Calculated properties

B11 TiAg by DFT-r2SCAN => cell length a 2.900 Å, c 8.150 Å, mass per unit volume 7.548 g/cm³, average nearest-neighbour interatomic distance 2.844 Å, shortest Ag–neighbor distance in the first coordination shell 2.900 Å, maximum distance from Ag to its first-shell neighbors 2.930 Å; vs measured: a = 4.11 Å (tP4)
monoclinic Ag2ZnSiO4 in Pc, -0.5% uniaxial strain parallel to [001] by r2SCAN+D3(BJ)-ATM => calculated bandgap 1.05 eV
KTlGeCl5Br in Imm2 by DFT-HSE06 => calculated lowest direct band-gap energy E_dir 2.817 eV
monoclinic barium bismuth oxide (BaBi2O4) in C2/m by r2SCAN+D3(BJ) => lowest zone-center optical phonon frequency (negative if imaginary) 36.88 1/cm
rhombohedral cesium silver bromide (CsAgBr2) in R-3m by DFT-PBEsol => formation energy from the elements -1.08 eV/atom
rhombohedral sodium lead mercury chloride (Na2PbHgCl6) in R3, +1.5% uniaxial strain parallel to [1-100] by DFT-r2SCAN => cell length a 7.091 Å, c 18.84 Å, mass per unit volume 4.092 g/cm³, average nearest-neighbour interatomic distance 2.713 Å, shortest Pb–neighbor distance in the first coordination shell 2.829 Å, maximum distance from Pb to its first-shell neighbors 2.976 Å
trigonal CdHg5S4Te2 in P3m1, +3% [11-20] uniaxial strain, lateral dimensions fixed by Stillinger-Weber (force field) (remark: without LO-TO splitting) => top zone-centre optical mode 348 1/cm
BaCaAs2 in P-6m2 by DFT-PBEsol => lowest zone-center optical phonon frequency (negative if imaginary) 96.45 1/cm